First-principles data

The (Zr_Al–Si_Al) defect complex in wurtzite aluminium nitride (charge 0, spin 1, about C1 symmetry, nucleus: Al with 4 N at 1.87 to 1.92 Å, 2.88 Å from the atom with the most spin) was studied in PBEsol on HSE06 geometries, where its ²⁷Al quadrupolar coupling constant equals -2.25 MHz and its net unpaired spin inside the atomic Voronoi polyhedron equals 0.057 electrons.
Within rev-vdW-DF2, H2O* on Si-terminated IrSi(011) (b < a < c) at a preadsorbed Si coverage of 15.3 nm⁻² (surface cell area 1.57 nm²) (remark: the surface itself rearranges; the layer is metastable) is found to have a Bader charge on the adsorbate (net) of -0.07 e, a work function change upon adsorption, ΔΦ of -0.17 eV and a highest-frequency harmonic mode of the adsorbate of 3456 cm^-1.
Within LAK with a full core hole on r2SCAN geometries, an O atom (of a hydroxyl; neighbours Zn at 1.91 Å (which has 3 O), Ga at 1.95 Å (4 O); H at 0.972 Å; 0.97 Å from the defect) at interstitial H (charge +1; as a hydroxyl; nearest metals Zn at 2.4 Å, Ga at 2.5 Å, Zn at 2.7 Å, Zn at 3.3 Å and Zn at 3.3 Å) in underdense amorphous InGaZnO4 of density 4.75 g/cm³ (remark: such values missed their lab check; a learned potential made the glass; includes a lasting rearrangement of the glass) is found to have a change in oxygen K-edge X-ray absorption onset energy from that of the same atom without the defect of 1.78 eV and an O K-edge XANES centroid shift (same atom, with defect minus without) of 0.86 eV.
The (111) surface of cubic PbSe (lead monoselenide) [Fm-3m, No. 225] (outermost Pb atom of a stepped slab, thickness 17.8 Å, in-plane cell 4.37 Å × 7.57 Å) was studied in r²SCAN (remark: may depend on the slab's thickness), where its Bader charge equals 0.79 e and its nearest Pb–Se separation equals 2.745 Å.
Pt solute atom at the [001] symmetric tilt Σ5 (310) grain boundary in face-centred cubic Rh (Rh substitutional site, 2.3 Å off the boundary plane, 1 solute/0.91 nm²) was studied in r²SCAN (remark: this method missed its lab check), where its segregation energy relative to a substitutional site in bulk Rh (negative = favorable segregation) equals -0.02 eV.
the reaction SiH3CH3* → SiH2CH3* + H* on Si-terminated tetragonal WSi2(112) precovered with 16.9 F per nm² (1.24 nm² cell) was studied in harmonic transition-state theory on RPBE//rev-vdW-DF2 (remark: the surface itself rearranges; the layer rearranges into a lower form than its reference; the layer has a lower arrangement that the search missed; counts from the reactant's rearranged layer; the top may be too high, as its layer is in a higher form than the reactant's; may include a further rebuilding of the surface; the reactant is unbound in this method, so this means little), where its log10 of the forward rate constant in s⁻¹ at 200 °C equals -13.7, its log10 of the forward rate constant in s⁻¹ at 300 °C equals -9.3 and its log10 of the forward rate constant in s⁻¹ at 400 °C equals -6.3.
Within r²SCAN, an O atom (bonded to 2 In and 1 Ga; 2.68 Å from the defect) at interstitial H (charge +1; as a hydroxyl; nearest metals In at 2.7 Å, In at 2.7 Å, In at 2.9 Å, Zn at 3.1 Å and In at 3.1 Å) in amorphous In-Ga-Zn oxide (In:Ga:Zn = 10:1:1) (remark: not checked against measurements; a learned potential made the glass; without the cell's charged background, about 0.2 eV higher per unit of positive charge; with the core hole its sign may differ) is found to have an O 1s binding energy shift in the initial-state approximation, relative to the O mean in the pristine film of -0.08 eV and an initial-state chemical shift of the O 1s XPS binding energy from the same atom's defect-free value of 0.00 eV.
Within rev-vdW-DF2, an ordered monolayer of the carboxylic acid C12H25NO2 (R-COOH → RCOO* + H*, R = 11-aminoundecyl, H* on a surface anion) on WO3(001) (monoclinic, clean surface) (molecular coverage 1.84 nm⁻², 1 per periodic cell) (remark: this kind of calculation missed its lab check; protons moved, so the layer isn't quite the equation's product) is found to have a monolayer thickness d between the uppermost atoms of the uncoated substrate and of the molecules, neglecting H of 5.7 Å.